Q: What does BLYP give for a (10-10)-oriented surface of HfMnSb2 in P-3m1 (10.3 Å thick layer) (remark: doubtful: it includes the strain energy of another functional's geometry)?
A: The surface energy is 0.51 J/m².

Q: What does optB88-vdW give for the (100) surface of LaNiGeN in P4/nmm (7.6 Å film) (remark: doubtful: it includes the strain energy of another functional's geometry)?
A: The surface energy is 1.49 J/m².

Q: What does WC give for the (110) surface of AgCu9 in Pmmm (8.3 Å film) (remark: doubtful: it includes the strain energy of another functional's geometry)?
A: The surface energy is 1.80 J/m².

Task: estimate the DFT-PBEsol result for the (110) surface of MgHfPt2Sb2 in I-42d (4.5 Å film).
Answer: surface energy 1.29 J/m²

Task: estimate the BEEF-vdW result for a (110)-oriented surface of NiRu2GeSi2 in P4/mmm (8.4 Å thick layer) (remark: doubtful: it includes the strain energy of another functional's geometry).
Answer: surface energy 1.08 J/m²

Task: estimate the SevenNet-l3i5 (machine-learned potential) result for a (11-20)-oriented surface of CrCuS2 in R3m (6.9 Å thick layer).
Answer: surface energy 0.50 J/m²

Q: What does DFT-PBEsol give for a (110)-oriented surface of GaCuNiRh in F-43m (6.1 Å thick layer)?
A: The surface energy is 1.98 J/m².

Q: What does HSE12s give for a (100)-oriented surface of TaWAs3 in C2/m (5.5 Å thick layer) (remark: doubtful: it includes the strain energy of another functional's geometry)?
A: The surface energy is 0.73 J/m².

Task: estimate the DFT (LDA) result for a (001)-oriented surface of HfB12 in Fm-3m (7.3 Å thick layer).
Answer: surface energy 4.18 J/m²

Task: estimate the DFT-PBEsol result for the (010) surface of W2NiB2 in Immm (4.5 Å film).
Answer: surface energy 3.33 J/m²

Task: estimate the DFT-r2SCAN result for a (11-20)-oriented surface of Cd3S2Te in P3m1 (10.7 Å thick layer).
Answer: surface energy 0.30 J/m²

Task: estimate the PBEsol+U result for the (010) surface of Cr2O3 in Immm (3.9 Å film) (remark: not the ground state; doubtful: it includes the strain energy of another functional's geometry).
Answer: surface energy 1.16 J/m²

Task: estimate the DFT-r2SCAN result for a (010)-oriented surface of Ga2LaSr in P2_1/m (8.7 Å thick layer).
Answer: surface energy 0.90 J/m²

Task: estimate the SevenNet-l3i5 (machine-learned potential) result for a (110)-oriented surface of TlRbO in C2/m (10.6 Å thick layer).
Answer: surface energy 0.19 J/m²

Task: estimate the DFT-PBEsol result for a (010)-oriented surface of RhAsTe in P2_1/c (6.2 Å thick layer).
Answer: surface energy 1.13 J/m²

Q: What does PET-OMat-S (machine-learned potential) give for a (001)-oriented surface of GaV4S8 in F-43m (4.8 Å thick layer)?
A: The surface energy is 0.28 J/m².

Task: estimate the DFT (LDA) result for a (110)-oriented surface of La2NSeF in C2/m (3.8 Å thick layer) (remark: doubtful: it includes the strain energy of another functional's geometry).
Answer: surface energy 1.02 J/m²

Task: estimate the HSEsol result for a (110)-oriented surface of CrMo4Ta3 in P4/mmm (4.5 Å thick layer) (remark: doubtful: it includes the strain energy of another functional's geometry).
Answer: surface energy 3.22 J/m²

Task: estimate the HSE03 result for a (10-10)-oriented surface of In2AuLa3Mg3 in P-62m (13.3 Å thick layer) (remark: doubtful: it includes the strain energy of another functional's geometry).
Answer: surface energy 1.05 J/m²

Q: What does DFT-PBEsol give for a (10-10)-oriented surface of In3Pd2Ca3Ge in P-62m (19.7 Å thick layer)?
A: The surface energy is 0.94 J/m².

Q: What does DFT-HSE06 give for a (11-20)-oriented surface of Ga3Co4Mg in R-3m (10.1 Å thick layer) (remark: doubtful: it includes the strain energy of another functional's geometry)?
A: The surface energy is 2.05 J/m².

Task: estimate the DFT-r2SCAN result for a (001)-oriented surface of InAg3 in Pmmn (10.2 Å thick layer).
Answer: surface energy 0.71 J/m²

Q: What does r2SCAN+SOC give for a (100)-oriented surface of Zn4Pt2La in P4_2/mnm (11.3 Å thick layer) (remark: doubtful: it includes the strain energy of another functional's geometry)?
A: The surface energy is 1.53 J/m².

Q: What does PET-OMat-S (machine-learned potential) give for a (110)-oriented surface of GaPdY2 in P4/mmm (12.4 Å thick layer)?
A: The surface energy is 0.94 J/m².